compound; space group; system; theory; remark; mean change in bond length on relaxing from the ideal cut [%]; largest distance between nuclei across the wire [Å]
nickel silicide NiSi₂; Fm3̄m; free-standing [100] nanowire (d = 0.86 nm), 24 atoms per repeat, as Ni8Si16; r2SCAN meta-GGA; magnetic here, unlike the bulk, perhaps spuriously; -1.4; 7.8
nickel silicide NiSi; Pnma; free-standing [001] nanowire (d = 0.74 nm), 20 atoms per repeat, as Ni10Si10; r2SCAN meta-GGA; partly reconstructed from the ideal cut; -1.8; 7.8
intermetallic RhAl; Pm3̄m; free-standing [100] nanowire (d = 0.58 nm), 6 atoms per repeat, as Al3Rh3; r2SCAN meta-GGA; -; -3.3; 4.4
intermetallic TiAl; P4/mmm; free-standing [001] nanowire (d = 0.95 nm), indices of the four-atom cell, 18 atoms per repeat, as Al9Ti9; r2SCAN meta-GGA; magnetic here, unlike the bulk, perhaps spuriously; -2.0; 8.5